DFT results

Compound	Space group	Case	Method	Band gap in PBEsol [eV]
Co2LiGe	Fm-3m	compare: mixture	PBEsol	0.00
Sn2AsS	R-3m	compare: mixture	PBEsol	0.00